Simulation summary

r2SCAN predicts that Al2Ga4O9 in P-3c1, #165 has a mass-specific isochoric heat capacity at 298 K of 0.552 J/g·K.

r2SCAN predicts that Ge3O8Sr2 in C2/m, #12 has a mass-specific isochoric heat capacity at 298 K of 0.465 J/g·K.

r2SCAN gives delafossite CuO2Sm a mass-specific isochoric heat capacity at 298 K of 0.335 J/g·K.

r2SCAN predicts that Li3NbO4 (lithium orthoniobate) in Pmn2_1, #31 has a mass-specific isochoric heat capacity at 298 K of 0.810 J/g·K.

r2SCAN predicts that BaCuO7V2 in Pnma, #62 has a mass-specific isochoric heat capacity at 298 K of 0.497 J/g·K.

r²SCAN+U predicts that La3MoO6 in R-3, #148 has a mass-specific isochoric heat capacity at 298 K of 0.346 J/g·K.

r²SCAN+U predicts that β-sodium manganese dioxide has a mass-specific isochoric heat capacity at 298 K of 0.717 J/g·K.

r²SCAN+U gives FeMn2O6Sb in P2_1/c, #14 a mass-specific isochoric heat capacity at 298 K of 0.509 J/g·K.

r²SCAN+rVV10 gives GaPSSi in P3m1, #156 a mass-specific isochoric heat capacity at 298 K of 0.526 J/g·K.

r2SCAN predicts that K2Ge(IO3)6 in R-3 has a mass-specific isochoric heat capacity at 298 K of 0.436 J/g·K.

r2SCAN predicts that K2(H6TeO6)(SeO4) (potassium selenate tellurate) in C2/c, #15 has a mass-specific isochoric heat capacity at 298 K of 0.657 J/g·K.

r2SCAN gives Zn2NI in Pnma a mass-specific isochoric heat capacity at 298 K of 0.313 J/g·K.

r²SCAN+rVV10 predicts that Cs2Se3Sn in C2/m, #12 has a mass-specific isochoric heat capacity at 298 K of 0.234 J/g·K.

r²SCAN+rVV10 predicts that defect chalcopyrite HgIn2Te4 in I-4, #82 has a mass-specific isochoric heat capacity at 298 K of 0.181 J/g·K.

r²SCAN+U gives BaCo(SO4)2 in P-1 a mass-specific isochoric heat capacity at 298 K of 0.512 J/g·K.

r²SCAN+U gives CaF6InV in P312, #149 a mass-specific isochoric heat capacity at 298 K of 0.613 J/g·K.